Simulation summary

| formula | space group | case | theory | remark | energy relative to the state initialized with parallel spins [meV per Co atom] |
|---|---|---|---|---|---|
| Ca2CdCo3 | R-3m | uud state | DFT-PBEsol | - | 127.7 |
| Co4CuIn | F-43m | noncoplanar tetrahedral spin state | DFT (LDA) | doubtful: the result may owe much to the strain of another method's geometry | 100.5 |
| CoIr5 | Amm2 | +−+− spin arrangement | BLYP | doubtful | 23.81 |
| CoPd5 | Cmmm | spins 120° spiral | DFT-PBEsol | doubtful | 140.9 |
| CoPd2 | Immm | moments aligned ↑↑↓↓ | DFT-PBEsol | doubtful | 59.10 |
| CoCu3 | Cmcm | +−+− spin arrangement | DFT-r2SCAN | doubtful | 191.4 |
| MoCoPt2 | Pmm2 | spins up-down-up-down | DFT-HSE06 | doubtful | 7.592 |
| CoRh4Si2 | R-3m | 120° magnetic spiral | optB86b-vdW | doubtful | -14.76 |